Calculated properties

| Crystal | Space group | Case | Functional | Remark | Result |
|---|---|---|---|---|---|
| SiFI₃* on the Si-terminated RhSi(011) surface (MnP structure type, axes b < a < c) | - | - | r2SCAN+rVV10//rev-vdW-DF2 | the same calculation in rev-vdW-DF2 missed its lab check; some starts fell apart, so it may be short-lived | adsorption energy (negative values indicate binding) -0.92 eV; formation energy referenced to gas-phase HF, SiH₄, HI and H₂ -4.24 eV |
| 5-atom Al cluster on the unpassivated (001) surface of β-Mo₂N-type tetragonal W₂N | - | no chemical reaction with the support | r2SCAN+rVV10 | this method missed its lab check; the program warned about an electronic state; the slab's magnetism may be an artefact; the surface is metastable, as it has a lower form | energy of the heaped or upright form less the flat-lying form 1.34 eV |
| an isolated pair of neutral V and Rb atoms | - | lowest electronic state found, spin-unrestricted | scalar-relativistic CCSD(T) | less sure, as one determinant describes the pair poorly; unlike r2SCAN's | N↑ − N↓ at 2 Å separation 4; N↑ − N↓ at 2.2 Å separation 4; N↑ − N↓ at 2.4 Å separation 4 |
| H-terminated Si(110) (apart from the reaction site) | - | band of the symmetric Ge-H stretch of GeH3 bonded to Ge (one mode per cell) at the reacting site before the step GeH3* → GeH* + H2(g) (at two bonded surface atoms (Ge-GeH3 and Ge-H)), slab model with a cell area of 1.3 nm² | rev-vdW-DF2 | - | harmonic vibrational frequency 2031 cm-1 |
| amorphous SiO₂ film surface with an areal OH density of 4.1/nm² | - | reaction O-H* + Hf(OtBu)4 → O-Hf(OtBu)3* + tBuOH (Hf(OtBu)4 = tetrakis(tert-butoxo)hafnium) at a full inhibitor layer of trimethoxy(propyl)silane (bound by Si(nPr)(OMe)3 + H* → SiC5H13O2* + CH4O; 2.8 per nm²), 1.45 nm² slab cell, gas phase at 10 Pa | transition-state theory on optB88-vdW//r2SCAN+rVV10 | not checked against measurements; from a constrained structure, not a true saddle; one patch of a glass that a learned potential made; the slab has a lower form; with estimated vibrations | Arrhenius parameter Ea for the rate constant from the adsorbed state at 250 °C 4.77 eV; log10 of the rate constant from the adsorbed state in s⁻¹ at 250 °C -37.3; log10 of the reactive sticking probability at 250 °C -47.1 |
| hydroxylated monoclinic ZrO2(-111), with 4.5 bridging OH per nm² | - | reaction O-H* + MoO2Cl2 → O-MoO2Cl* + HCl, 1.33 nm² cell | ωB97M-V//r2SCAN+rVV10 | r2SCAN+rVV10 missed its lab check on barriers; a higher saddle may lie on the way; includes a rearrangement of the surface; the saddle covers only part of the step | activation barrier from the adsorbed state 0.54 eV |
| tetragonal LaPd₂Ge₂ | I4/mmm | DFT-r2SCAN optimised crystal structure | HSE06 | - | Sharvin conductance per unit area through the (001) plane 0.741 ×10¹⁵ S/m²; Sharvin conductance per unit area through the (100) plane 0.512 ×10¹⁵ S/m²; Sharvin conductance per unit area through the (110) plane 0.508 ×10¹⁵ S/m²; Sharvin conductance per unit area through the (101) plane 0.574 ×10¹⁵ S/m²; Sharvin conductance per unit area through the (111) plane 0.539 ×10¹⁵ S/m² |
| wurtzite AlN with Ca on 8.33% of the cation sites and Si on 8.33% of the cation sites | - | stress-free, one quasi-random Al40Ca4Si4N48 cell | r2SCAN+rVV10 | - | density 3.257 g cm⁻³; effective frequency of polar phonons polarized perpendicular to c 635 cm-1; effective polar phonon frequency along the c axis 578 cm-1 |